{"formula": "Ra2TeH2", "case": "(101) film, about 8 Å thick (on the ordered crystal's own axes)", "xc": "DFT-PBEsol", "E_vac − E_VBM [eV]": 2.7}
{"formula": "Li3NbO4", "sg": "Pmn21", "case": "(010) surface, 11.2 Å film", "xc": "DFT-r2SCAN", "E_vac − E_VBM [eV]": 6.6}
{"formula": "Tl2PdBr2Cl4(100) slab", "sg": "I4/mmm", "case": "13.9 Å film", "xc": "DFT-r2SCAN", "E_vac − E_VBM [eV]": 7.2}
{"formula": "PbSn2Te3", "sg": "Immm", "case": "(100) surface, 4.5 Å film", "xc": "N12", "E_vac − E_VBM [eV]": 4.2}
{"formula": "IrKSe2(11-20) slab", "sg": "R-3m", "case": "11.6 Å film", "xc": "r2SCAN+SOC", "E_vac − E_VBM [eV]": 3.6}
{"formula": "PdGdSb(10-10) slab", "sg": "P6_3mc", "case": "7.9 Å film", "xc": "DFT-r2SCAN", "E_vac − E_VBM [eV]": 4.4}
{"formula": "Cs2CeCl6 (dicesium cerium hexachloride)", "sg": "P-3m1", "case": "(0001) face, 18.0 Å film", "xc": "PBEsol+U", "E_vac − E_VBM [eV]": 6.9}
{"formula": "HgCd2MgTe4(11-20) slab", "sg": "R3m", "case": "11.5 Å film", "xc": "DFT-HSE06", "E_vac − E_VBM [eV]": 5.7}